Computed values

GaAlN₂ in No. 156, -3% biaxial strain in the (11-20) plane, other dimensions held; r²SCAN+rVV10; minimum optical phonon frequency ω_min at the Γ point (imaginary modes negative): 185.7 cm^-1
PtAg₂F₆ in No. 164; r2SCAN meta-GGA; minimum optical phonon frequency ω_min at the Γ point (imaginary modes negative): -101.1 cm^-1; direction-averaged optical dielectric constant: 3.658; n∞ (orientational average): 1.913; double refraction (ne − no): -0.043
La₂Be₃P₄ in No. 187, -0.75% biaxial strain in the (0001) plane; AM05; minimum optical phonon frequency ω_min at the Γ point (imaginary modes negative): -43.02 cm^-1
alpha-GeTe in R3m, -1.6% biaxial strain in the (10-10) plane; PET-OMAD-S (machine-learned potential); minimum optical phonon frequency ω_min at the Γ point (imaginary modes negative): 71.02 cm^-1
GaIn₂PAs₂ in No. 44, +1% biaxial strain in the (100) plane; MACE-MPA-0 (machine-learned potential); minimum optical phonon frequency ω_min at the Γ point (imaginary modes negative): 57.48 cm^-1
In₂PAs in No. 115, +2% uniaxial strain along [001]; DFT (PBEsol); minimum optical phonon frequency ω_min at the Γ point (imaginary modes negative): 56.43 cm^-1
SnFeOs₂ in No. 225; DFT-LDA; minimum optical phonon frequency ω_min at the Γ point (imaginary modes negative): 134.6 cm^-1
Nb₂MgLi₂O₇ in No. 139; SevenNet-l3i5 (machine-learned potential); minimum optical phonon frequency ω_min at the Γ point (imaginary modes negative): -251.3 cm^-1
Li2PbIn in P4/mmm; PET-OMAD-S (machine-learned potential); minimum optical phonon frequency ω_min at the Γ point (imaginary modes negative): -33.75 cm^-1
sinoite (Si₂N₂O); DFT-LDA; minimum optical phonon frequency ω_min at the Γ point (imaginary modes negative): 175.5 cm^-1
ZnMgO₂ in No. 123, +3% biaxial strain in the (001) plane, other dimensions held; DFT (PBE); minimum optical phonon frequency ω_min at the Γ point (imaginary modes negative): 137.3 cm^-1; direction-averaged optical dielectric constant: 4.513
NbN in No. 194, on the lattice of HfN; DFT (PBEsol); minimum optical phonon frequency ω_min at the Γ point (imaginary modes negative): 113.7 cm^-1
ZrMgLi₂O₄ in No. 119, +1.6% uniaxial strain along [001], other dimensions held; DFT (PBEsol); minimum optical phonon frequency ω_min at the Γ point (imaginary modes negative): -92.10 cm^-1; direction-averaged optical dielectric constant: 4.022; n∞ (orientational average): 2.006; double refraction (ne − no): 0.034
GaTe, atomically thin sheet; PBE+D3(BJ); minimum optical phonon frequency ω_min at the Γ point (imaginary modes negative): 42.51 cm^-1
Y2ScAlO6 in P4/mmm; SevenNet-0 (machine-learned potential); minimum optical phonon frequency ω_min at the Γ point (imaginary modes negative): -220.9 cm^-1
Ni₂CoB₃ in No. 63; PET-OMat-S (machine-learned potential); minimum optical phonon frequency ω_min at the Γ point (imaginary modes negative): 134.0 cm^-1
NiBiLa₂O₆ in No. 123; MACE-MPA-0 (machine-learned potential); minimum optical phonon frequency ω_min at the Γ point (imaginary modes negative): -243.2 cm^-1
Ga₂InP₂As in No. 156, at 2 GPa; r2SCAN meta-GGA; minimum optical phonon frequency ω_min at the Γ point (imaginary modes negative): 49.60 cm^-1
Al₈YRb in No. 12; PET-OMAD-S (machine-learned potential); minimum optical phonon frequency ω_min at the Γ point (imaginary modes negative): 73.72 cm^-1
Bi₅Sb₃ in No. 160; PET-OMAD-S (machine-learned potential); minimum optical phonon frequency ω_min at the Γ point (imaginary modes negative): 30.20 cm^-1
In2GaSb2P in Cm; DFT (PBE); minimum optical phonon frequency ω_min at the Γ point (imaginary modes negative): 45.09 cm^-1
Ga₂BAs₃ in No. 44, -3% biaxial strain in the (010) plane, other dimensions held; MACE-MPA-0 (machine-learned potential); minimum optical phonon frequency ω_min at the Γ point (imaginary modes negative): 75.74 cm^-1
InSe, sheet; PET-OMAD-S+D3(BJ) (machine-learned potential); minimum optical phonon frequency ω_min at the Γ point (imaginary modes negative): 28.10 cm^-1
1T-NbTe₂ in No. 164; r²SCAN+rVV10; minimum optical phonon frequency ω_min at the Γ point (imaginary modes negative): 111.3 cm^-1